Within PBE+D3(BJ), tantalum molybdenum sulfide (TaMoS4) [P-6m2] (under biaxial strain of +1.2% in the (0001) plane) is found to have an average DOS within approximately ±0.2 eV of the Fermi level of 0.394 states/eV per atom, a strain energy of 3.721 meV/atom and a mean in-plane normal stress in the tension-positive convention of 2.996 GPa.

ordered HgS0.5Se0.5 [P-4m2] (under biaxial strain of -0.5% in the (001) plane) was studied in PBEsol+D3, where its strain energy equals 0.134 meV/atom and its mean in-plane normal stress in the tension-positive convention equals -0.174 GPa.

Within DFT-PBEsol, ordered In0.75Ga0.25Bi [Pmm2] (under biaxial strain of +2.4% in the (100) plane) is found to have a unit cell dimension a of 4.703 angstrom, a b-axis length of 9.906 angstrom, a lattice parameter c of 4.943 angstrom, a mass per unit volume of 9.015 g cm⁻³, a mean distance to the closest neighbouring atom of 3.066 angstrom and a shortest Bi–neighbor distance in the first coordination shell of 3.035 angstrom.

Within DFT-PBEsol, CuAl3 intermetallic [Pm-3m] is found to have a V/N of 15 Å³ per atom.